Q: What does HSE06 on r²SCAN geometries give for an O atom (bonded to 3 Ga; 2.72 Å from the defect) at an O vacancy (charge +2; the missing O was bonded to 3 Ga; nearest metals Ga at 1.6 Å, Ga at 2.4 Å, Ga at 3.1 Å, In at 3.3 Å and Ga at 3.6 Å) in In-Ga-O in the amorphous phase (In:Ga at. ratio 1:5) (remark: such values missed their lab check; a learned potential made the glass; includes a lasting rearrangement of the glass)?
A: The ¹⁷O quadrupole coupling C_Q (eQV_zz/h) is 5.73 MHz.

Q: What does LAK on r²SCAN geometries give for an O atom (of a hydroxyl; neighbours Ga at 1.88 Å (which has 4 O), In at 2.23 Å (6 O); H at 0.992 Å; 0.99 Å from the defect) at interstitial H (charge +1; as a hydroxyl; nearest metals Ga at 2.5 Å, Ga at 2.5 Å, In at 2.8 Å, In at 2.8 Å and Ga at 3.2 Å) in InGaZnO4 in the amorphous state (remark: such values missed their lab check; a learned potential made the glass; includes a lasting rearrangement of the glass)?
A: The ¹⁷O quadrupole coupling C_Q (eQV_zz/h) is 6.38 MHz and the η (EFG) is 0.58.